First-principles data

1. TmPt7Sb2 (space group I4/mmm): DFT (r2SCAN) twice the first moment of the Eliashberg function α²F(ω) 32.2 meV², Allen-Dynes logarithmic average frequency ωln calculated with the r2SCAN functional 10.0 meV